r2SCAN run on YCuSe2 (P3m1) finished: ionisation energy of a hydrogen-like donor = 68.4 meV, a_B* of a hydrogen-like donor = 7.1 Å, ε_static (point-charge screening) = 14.7
r2SCAN run on hexagonal NaBC (P6_3/mmc, #194) finished: formation enthalpy = -0.13 eV/atom
r2SCAN run on rhombohedral Hf4N5 (R-3m, #166) finished: formation enthalpy = -1.80 eV/atom
HSE06+D3 run on tetragonal LaAlN2 (I-42d, #122) finished: formation enthalpy = -1.41 eV/atom
BEEF-vdW, on RPBE's structures run on monoclinic Hf5ZrS8 (Pm, #6), (10-1)-oriented surface finished: BEEF-vdW hydrogen adsorption energy E_ads = -1.29 eV
HSE06 run on Sc2O2(SeO3) (P21/c) finished: computed E_gap = 5.82 eV
HSE06+D3 run on tetragonal Mg4CdS5 (I4/m, #87) finished: net spin moment = 0.00 μB per atom
the study of doping limits (r2SCAN+rVV10, against HSE06's band edges) run on orthorhombic LiYGeSe4 (Pnma, #62) finished: E_C − E_F at the n-type doping limit = 0.33 eV
r2SCAN run on monoclinic LiBeSnPN4 (Pc, #7) finished: average volume per atom = 9.9 Å^3/atom
r2SCAN+rVV10 run on tetragonal AgAu2TaTe4 (P4/n, #85) finished: net spin moment = 0.00 μB per atom
r2SCAN run on monoclinic Fe4ZnGa (C2/m, #12) finished: computed E_gap = 0.00 eV
r2SCAN run on rhombohedral Ti3Au2C2 (R-3m, #166) finished: ΔE vs. competing phases = 40 meV/atom, cohesive energy per atom = 5.90 eV/atom, N(E_F) = 0.33 per eV per atom
r2SCAN run on tetragonal Gd2YMg2Si3O11N (I-4, #82) finished: average volume per atom = 11.2 Å^3/atom
r2SCAN run on SrHf2N3 (P-3m1) finished: surface energy of the most stable facet and termination = 1.11 J m⁻², WF of the most easily formed facet in its most stable termination = 3.27 eV
r2SCAN run on trigonal Zr10N12Te3 (P-3m1, #164) finished: formation enthalpy = -1.58 eV/atom
r2SCAN run on Nb3Cu4Ag2 (I4/mmm), (001) surface finished: surface energy σ = 1.10 J m⁻²